| Formula | Case | Theory | Remark | Net Cu growth per cycle (400 °C) [atoms/nm²] |
|---|---|---|---|---|
| thermal ALD of Cu on Cu(111) from Cu(hfac)(cod), then CH3CH2I, then H2 | doses: 10 Pa for 2 s then 100 Pa for 10 s then 100 Pa for 10 s, with 5 s purges, cod: 1,5-cyclooctadiene, hfac: hexafluoroacetylacetonate | a mean-field microkinetic model on optB88-vdW//rev-vdW-DF2 (worse than guessing on published processes) | this model missed its lab check; the precursor already loosens a ligand as it lands; the model has no sink for the precursor's carbon, so any that stays limits growth; self-limited growth; growth that counts as self-limited may still rise with the dose | 3.3 |